Crystal  Symmetry  Functional  Remark  Result
Mg6Sb2PN  Fm-3m  r2SCAN  -  elastic constant (C11) 141 GPa; elastic constant (C12) 33.4 GPa; elastic constant (C44) 41.3 GPa
ZnInGeAs3  Cm  r2SCAN+rVV10  -  elastic constant (C11) 129 GPa; elastic constant (C12) 30.8 GPa; elastic constant (C13) 40.5 GPa; elastic constant (C22) 121 GPa; elastic constant (C23) 45.9 GPa; elastic constant (C33) 116 GPa
Fe2Co13  P-1  r2SCAN  -  elastic constant (C45) -16.5 GPa; elastic constant (C46) 23.0 GPa; elastic constant (C56) 23.4 GPa
Ca2Mg3Ir  P63/mmc  r2SCAN  -  elastic constant (C11) 68.4 GPa; elastic constant (C12) 36.6 GPa; elastic constant (C13) 37.7 GPa; elastic constant (C33) 98.8 GPa; elastic constant (C44) 24.6 GPa
Mg(ClO3)2·2H2O  P21/c  r2SCAN+rVV10  -  elastic constant (C44) 21.8 GPa; elastic constant (C55) 21.0 GPa; elastic constant (C66) 12.1 GPa; elastic constant (C15) 5.4 GPa; elastic constant (C25) 1.6 GPa; elastic constant (C35) 3.8 GPa
Ca3SbP  Pmmn  r2SCAN+rVV10  -  elastic constant (C44) 27.0 GPa; elastic constant (C55) 39.9 GPa; elastic constant (C66) 29.2 GPa
LaMg2AuIn  I4mm  r2SCAN  elastically unstable  elastic constant (C11) 39.1 GPa; elastic constant (C12) 82.7 GPa; elastic constant (C13) 56.5 GPa; elastic constant (C33) 69.7 GPa; elastic constant (C44) 27.5 GPa; elastic constant (C66) 25.3 GPa
PdCu4Si  C2/m  r2SCAN  -  elastic constant (C44) 86.5 GPa; elastic constant (C55) 57.5 GPa; elastic constant (C66) 52.5 GPa; elastic constant (C15) 25.5 GPa; elastic constant (C25) 15.1 GPa; elastic constant (C35) -56.0 GPa
GeTe  Cmcm  r2SCAN+rVV10  elastically unstable  elastic constant (C44) 13.5 GPa; elastic constant (C55) 76.8 GPa; elastic constant (C66) -1.2 GPa
KAuBr2Cl2  C2/c  r2SCAN+rVV10  -  elastic constant (C11) 27.8 GPa; elastic constant (C12) 11.7 GPa; elastic constant (C13) 10.6 GPa; elastic constant (C22) 20.8 GPa; elastic constant (C23) 17.0 GPa; elastic constant (C33) 23.6 GPa
scheelite-type TmVO4  -  r2SCAN  -  elastic constant (C16) 30.8 GPa
MnHfTe4  P2/m  r2SCAN+rVV10  -  elastic constant (C46) 6.1 GPa
TiNb2Mn3  P4/mmm  r2SCAN  -  elastic constant (C11) 398 GPa; elastic constant (C12) 106 GPa; elastic constant (C13) 101 GPa; elastic constant (C33) 395 GPa; elastic constant (C44) 58.2 GPa; elastic constant (C66) 67.0 GPa
Ti4MnSb2  I4/mcm  r2SCAN  -  elastic constant (C11) 155 GPa; elastic constant (C12) 43.5 GPa; elastic constant (C13) 42.5 GPa; elastic constant (C33) 190 GPa; elastic constant (C44) 52.6 GPa; elastic constant (C66) 66.0 GPa
FeRh3Ga4  P4/mmm  r2SCAN  -  elastic constant (C11) 278 GPa; elastic constant (C12) 128 GPa; elastic constant (C13) 137 GPa; elastic constant (C33) 237 GPa; elastic constant (C44) 86.4 GPa; elastic constant (C66) 83.4 GPa
MnCu7  Fm-3m  r2SCAN  -  elastic constant (C11) 188 GPa; elastic constant (C12) 129 GPa; elastic constant (C44) 88.4 GPa